crystal; case; functional; remark; log10(k_f/s⁻¹) at 200 °C; log10(k_f/s⁻¹) at 300 °C; log10(k_f/s⁻¹) at 400 °C; lg(k_rev/s⁻¹) at 300 °C, site-normalised, unit coverages; reactive sticking coefficient at 300 °C (log10)
Al(CH3O)(CH3)2* → Al(CH3O)(CH3)* + CH3* on Al-terminated Al3Ta(110); -; harmonic transition-state theory on RPBE//rev-vdW-DF2; only an estimate, as no saddle converged; 12.2; 12.4; 12.5; 11.4; 0.0
reaction tmeda* → CH3N(CH2)CH2CH2N(CH3)CH3* + H* on Si-terminated CoSi2(111); tmeda: tetramethylethylenediamine; harmonic transition-state theory on rev-vdW-DF2; this method missed its lab check on barriers; 1.5; 3.4; 4.7; 5.1; -2.3